DFT results

According to r²SCAN shifted to the HSE06 gap, Br1 Ca8 P5 [I-4, no. 82] has a static refractive index n(0) of 2.67, an optical dielectric constant of 7.13, a n(589 nm) of 3.04, a double refraction at long wavelengths of 0.030, a birefringence at 589 nm of 0.062 and a direct absorption onset at α = 1 μm⁻¹ of 2.59 eV.
According to r²SCAN+rVV10 shifted to the HSE06 gap, As1 Rb1 Se2 [C2/c, no. 15] has a static refractive index n(0) of 2.36, an optical dielectric constant of 5.57, a n(589 nm) of 2.63, a double refraction at long wavelengths of 0.102, a birefringence at 589 nm of 0.178 and a direct absorption onset at α = 1 μm⁻¹ of 2.53 eV.
According to r²SCAN shifted to the HSE06 gap, IrGeP [Pmn21] has a static refractive index n(0) of 4.20, an optical dielectric constant of 17.7, a n(589 nm) of 4.41, a double refraction at long wavelengths of 0.587, a birefringence at 589 nm of 0.639 and a direct absorption onset at α = 1 μm⁻¹ of 1.12 eV.
According to r²SCAN shifted to the HSE06 gap, Al2O3 [C2/m] has a static refractive index n(0) of 1.60, an optical dielectric constant of 2.57, a n(589 nm) of 1.61, a double refraction at long wavelengths of 0.021, a birefringence at 589 nm of 0.022 and a constringence of 77. As measured, Al2O3 (phase not stated) has an electronic permittivity of 3.1. As measured, Al2O3 (sapphire, R-3c) has a refractive index of 1.762 (mean index) and a size of the birefringence of 0.008 (single crystal, at 1053 nm).